Simulation summary

[r²SCAN+rVV10] amorphous-phase Si4O5N2, reaction Si-O + NH3 → Si-NH2 + H-O of one molecule with one Si-O bond, at one 1.65 Å bond picked for a low transition state, with the attacked Si bonded to 2 O and 2 N, and the leaving O to 2 Si at an angle of 91° to the bond (remark: a learned potential made the glass): zero-point contribution to the precursor-state energy (referenced to the gas-phase molecule and pristine glass) = 0.18 eV, ZPE(TS) − ZPE(free gas) − ZPE(empty glass) = 0.03 eV, ΔZPE of reaction (vs. free molecule + bare glass) = 0.12 eV